Computed values

C13H10N2O2 (P-1) was studied in r2SCAN+rVV10, where its average partial charge on carbon by Bader partitioning equals 0.28 e, its average partial charge on hydrogen by Bader partitioning equals 0.15 e, its average partial charge on oxygen by Bader partitioning equals -1.24 e and its average partial charge on nitrogen by Bader partitioning equals -1.29 e.

Pu2Te4O11Cl2 (P-1) was studied in r2SCAN+U, where its average partial charge on plutonium by Bader partitioning equals 2.64 e, its average partial charge on tellurium by Bader partitioning equals 2.40 e, its average partial charge on chlorine by Bader partitioning equals -0.70 e and its average partial charge on oxygen by Bader partitioning equals -1.22 e.

Within DFT-r2SCAN, Hf4NiSi (P4/mcc) is found to have an average partial charge on hafnium by Bader partitioning of 0.81 e, an average partial charge on nickel by Bader partitioning of -1.59 e and an average partial charge on silicon by Bader partitioning of -1.66 e.

Ag2AuSbTe4 (P2/m) was studied in r2SCAN+rVV10, where its average partial charge on silver by Bader partitioning equals 0.15 e, its average partial charge on gold by Bader partitioning equals -0.19 e, its average partial charge on antimony by Bader partitioning equals 0.58 e and its average partial charge on tellurium by Bader partitioning equals -0.17 e.

Ti4Cr2Ga3C3 (C2/c) was studied in DFT-r2SCAN, where its average partial charge on titanium by Bader partitioning equals 1.52 e, its average partial charge on chromium by Bader partitioning equals 0.92 e, its average partial charge on gallium by Bader partitioning equals -0.78 e and its average partial charge on carbon by Bader partitioning equals -1.86 e.

triclinic AlC₃NS₂Cl₅ (P1̄) was studied in r2SCAN+rVV10, where its average partial charge on aluminum by Bader partitioning equals 2.46 e, its average partial charge on carbon by Bader partitioning equals 0.22 e, its average partial charge on nitrogen by Bader partitioning equals -1.33 e, its average partial charge on sulfur by Bader partitioning equals 0.76 e and its average partial charge on chlorine by Bader partitioning equals -0.66 e.

Within DFT-r2SCAN, BaNdZn3GaO7 (P63mc) is found to have an average partial charge on barium by Bader partitioning of 1.61 e, an average partial charge on neodymium by Bader partitioning of 2.23 e, an average partial charge on zinc by Bader partitioning of 1.26 e, an average partial charge on gallium by Bader partitioning of 1.89 e and an average partial charge on oxygen by Bader partitioning of -1.36 e.

orthorhombic Rb₂Te₂ (Pbam) was studied in r2SCAN+rVV10, where its average partial charge on rubidium by Bader partitioning equals 0.77 e and its average partial charge on tellurium by Bader partitioning equals -0.77 e.

PtC10N2H8Cl2F2 (P-1) was studied in r2SCAN+rVV10, where its average partial charge on nitrogen by Bader partitioning equals -1.26 e, its average partial charge on hydrogen by Bader partitioning equals 0.13 e, its average partial charge on platinum by Bader partitioning equals 0.73 e, its average partial charge on carbon by Bader partitioning equals 0.32 e, its average partial charge on chlorine by Bader partitioning equals -0.53 e and its average partial charge on fluorine by Bader partitioning equals -0.69 e.

Within r2SCAN+rVV10, monoclinic Sn₅TeSe₅ (C2/m) is found to have an average partial charge on tin by Bader partitioning of 0.94 e, an average partial charge on tellurium by Bader partitioning of -0.57 e and an average partial charge on selenium by Bader partitioning of -0.83 e.

monoclinic Sc₄Ir₂In₅ (P2/m) was studied in DFT-r2SCAN, where its average partial charge on scandium by Bader partitioning equals 1.52 e, its average partial charge on iridium by Bader partitioning equals -1.83 e and its average partial charge on indium by Bader partitioning equals -0.49 e.

orthorhombic Sc₅GaSb₃ (Pnma) was studied in DFT-r2SCAN, where its average partial charge on scandium by Bader partitioning equals 1.47 e, its average partial charge on gallium by Bader partitioning equals -1.91 e and its average partial charge on antimony by Bader partitioning equals -1.81 e.